DFT results

## F-doped Ir Σ5 (310)[001] symmetric tilt grain boundary (fcc), most stable site, one solute atom per 0.94 nm²
r²SCAN results
shortest F–Ir interatomic distance involving the solute: 2.25 angstrom
Q_Bader(F solute): -0.66 e
Voronoi polyhedral volume of the F solute atom: 17.0 Å3